When SiH2Br2* dissociation to SiH2Br* + Br* over the hexagonal MoSi2(10-11) surface with Si termination is calculated with rev-vdW-DF2 (remark: this method missed its lab check; the saddle is mainly another motion than the bond's breaking; further bonds break past the saddle), the activation barrier from the adsorbed reactant is 0.23 eV and the energy of the transition state relative to the gas-phase reactant is -0.25 eV.

When the reaction Sc(CH3CH(CH2)CH3)Cl2* → Sc(CH3C(CH2)CH3)Cl2* + H* on Al/Sc-terminated Al3Sc(111) is calculated with optB88-vdW//rev-vdW-DF2 (remark: the same calculation in rev-vdW-DF2 missed its lab check; the barrier may be too low, as DFT didn't follow the whole path), the activation barrier from the adsorbed reactant is 0.55 eV.

When the reaction MoH2(EtCp)* → MoH2* + (EtCp)* on Mo(110) is calculated with optB88-vdW//rev-vdW-DF2 (remark: the same calculation in rev-vdW-DF2 missed its lab check; a much lower path may exist; DFT didn't follow the whole path), the activation barrier from the adsorbed reactant is 1.61 eV.

When *COOH → *CO + *OH on the Si-terminated (10-12) facet of TaSi2 is calculated with RPBE//rev-vdW-DF2 (remark: the surface itself rearranges), the activation barrier from the adsorbed reactant is 1.01 eV.

We ran rev-vdW-DF2 on the reaction SiCl2N(CH3)2* → N(CH3)2* + SiCl2* on Ni/Si-terminated NiSi(111) (remark: this method missed its lab check) and found that its activation barrier from the adsorbed reactant is 0.73 eV.

When BH* → B* + H* on Ru(0001) is calculated with optB88-vdW//rev-vdW-DF2 (remark: the same calculation in rev-vdW-DF2 missed its lab check), the activation barrier from the adsorbed reactant is 0.36 eV.

When SiH3CH2CHCH2 dissociation into CH2CHCH2 and SiH3 on the Si-terminated (011) surface of IrSi (lattice axes b < a < c) is calculated with r2SCAN+rVV10//rev-vdW-DF2 (remark: the same calculation in rev-vdW-DF2 missed its lab check; a pose with a barely broken bond is lower; it probably has a faster way to split), the activation barrier from the adsorbed reactant is 1.29 eV.

When the dissociation of adsorbed AlH(CH3)2F into adsorbed Al(CH3)2F and H on the Al/Ir-terminated IrAl(110) surface is calculated with RPBE//rev-vdW-DF2 (remark: a bond is so stretched that an adsorbate may be little more than its pieces), the activation barrier from the adsorbed reactant is 0.13 eV.

We ran rev-vdW-DF2 on CH3C(O)2CHC(CH3)O(a) → CH3C(CH)O(a) + CH3C(O)O(a) on the copper (111) surface (remark: this method missed its lab check) and found that its activation barrier from the adsorbed reactant is 0.43 eV.

We ran rev-vdW-DF2 on the reaction CH2NH2* → CH2NH* + H* on Al-terminated θ-CuAl2(001) (remark: this method missed its lab check) and found that its activation barrier from the adsorbed reactant is 0.94 eV.

We ran RPBE//rev-vdW-DF2 on the reaction AlH(N(CH3)2)2* → AlH(N(CH3)2)* + N(CH3)2* on Al-terminated Al3Ti(110) and found that its activation barrier from the adsorbed reactant is 0.94 eV and its energy of the transition state relative to the gas-phase reactant is -0.56 eV.

We ran r2SCAN+rVV10//rev-vdW-DF2 on SiBrI2(ads) → SiBrI(ads) + I(ads) on C54-TiSi2(131) (Si/Ti termination, a < b < c) (remark: the same calculation in rev-vdW-DF2 missed its lab check) and found that its activation barrier from the adsorbed reactant is 0.05 eV.